compound  space group  system  method  mean outward shift of the defect site's first shell of neighbours [Å]  largest shift of a host atom [Å]
ordered WS$_{0.5}$Se$_{1.5}$  #156  neutral antisite Se on the W sublattice (Se$_{\mathrm{W}}$) (next to 3 S and 3 Se), 24-atom cell  rev-vdW-DF2  0.086  0.166